Q: What does hybrid DFT (HSE06) give for the point defect Ni_{Bi} in rhombohedral bismuth telluride (R3̄m, no. 166) (remark: a charge may not be stable; a further charge may be stable; this method missed its lab check)?
A: The lower limit of the stable charge states is -2 e.

Q: What does hybrid DFT (HSE06) give for the point defect Arᵢ in orthorhombic strontium bismuth tantalate (Cmc2₁, no. 36) (remark: the carriers may be the host's own; a lower state may be missing; this method missed its lab check)?
A: The lower limit of the stable charge states is 0.00 e.

Q: What does r2SCAN with HSE06 band edges give for the point defect C_{Zn} in zinc-blende ZnSe (F4̄3m, no. 216) (remark: a charge may not be stable)?
A: The lower limit of the stable charge states is -2 e.

Q: What does hybrid DFT (HSE06) give for the point defect K_{In} in cubic ordered In₀.₂₅Al₀.₇₅P (P4̄3m, no. 215) (an ordered alloy) (remark: a further charge may be stable)?
A: The lower limit of the stable charge states is -2 e.

Task: estimate the hybrid DFT (HSE06) result for the point defect As_{Y} in YAG (YAG) (remark: a further charge may be stable).
Answer: lower limit of the stable charge states -2 e

Q: What does hybrid DFT (HSE06) give for Fe on Pb's site in tetragonal PbTiO3 (P4mm) (remark: a charge may not be stable; this method missed its lab check)?
A: The lower limit of the stable charge states is -2 e.

Task: estimate the r2SCAN with HSE06 band edges result for the point defect Pdᵢ in cubic calcium fluoride (remark: a lower state may be missing; a further charge may be stable).
Answer: lower limit of the stable charge states -2 e

Task: estimate the r2SCAN with HSE06 band edges result for the point defect Ir_{La} in A-lanthanum oxide (remark: a further charge may be stable).
Answer: lower limit of the stable charge states -4 e

Q: What does r2SCAN+rVV10 with HSE06 band edges give for the point defect Pt_{Sb} in rhombohedral antimony telluride (R3̄m, no. 166) (remark: a lower state may be missing; a further charge may be stable; this method missed its lab check)?
A: The lower limit of the stable charge states is -1 e.

Task: estimate the DD-RSH-CAM result for the point defect Re_{Ga} in luzonite Ga₀.₇₅Al₀.₂₅As (an ordered alloy).
Answer: lower limit of the stable charge states -1 e

Q: What does hybrid DFT (HSE06) give for the point defect Nb_{Al} in cubic ordered In₀.₇₅Al₀.₂₅As (P4̄3m, no. 215) (an ordered alloy)?
A: The lower limit of the stable charge states is 0.00 e.